Within DFT-PBEsol, the (110) surface plane of LaCN$_2$F (P2$_1$/m, no. 11) (9.4 Å slab) is found to have a valence band maximum below the vacuum level of 5.34 eV.

Within PET-OMAD-S (machine-learned potential), orthorhombic MgSnN$_2$ is found to have a cell volume per atom of 13.9 Å^3/atom.

A neutral Ta vacancy defect (VTa) (next to 8 Mo) in TaMo (P4mm, no. 99) (in the tantalum-rich limit, using a cell of 24 atoms) was studied in r2SCAN+SOC (remark: doubtful: it includes the strain energy of another functional's geometry), where its formation enthalpy equals 4.94 eV.

Within DFT-PBEsol, a (001) film of CoPt (about 7 Å thick, with Ni for the outermost Pt) is found to have a work function Φ of 4.87 eV.

Within vdW-DF3-opt2, the (100) surface of CrB-type ScSi (Cmcm) (9.9 Å film) is found to have a work function Φ of 4.14 eV.

Ag$_3$AlGa$_2$S$_6$ (P31m, no. 157) was studied in DFT-PBEsol, where its cell volume per atom equals 18.3 Å^3/atom.

Within DFT-PBEsol, FePd$_6$Zn$_5$ (C2/m, no. 12) is found to have an E$_{form}$ of -0.46 eV/atom.

Li substituting for Mo (LiMo) in Cr3Si-type Mo$_3$Al (1 out of 24) was studied in r2SCAN+rVV10, where its substitutional energy equals 2.22 eV.

Within DFT-PBEsol, Fe substituting for Rh (7-fold site) in Nb4Rh5As5 (C2) (1 in 10) is found to have a net spin magnetic moment per cell of 1 μB and a largest local spin magnetic moment μ$_{spin}$ of 0.898 μB.

A neutral Ti vacancy defect (VTi) (next to 3 C and 3 N) in Ti$_8$C$_4$N$_3$O (R$\bar{3}$m, no. 166) (pure-element reservoirs, 32-atom supercell) was studied in MACE-MPA-0 (machine-learned potential), where its formation enthalpy equals 5.89 eV.

Within PET-OMat-S (machine-learned potential), Au substituting for Ag (AuAg) in SrAg$_2$Al$_3$ (P6/mmm, no. 191) (1 out of 12) is found to have a substitutional energy of -0.86 eV.

Ga$_4$Al$_2$AsSb$_5$ (C2, no. 5) was studied in DFT (r2SCAN), where its computed bandgap equals 0.82 eV.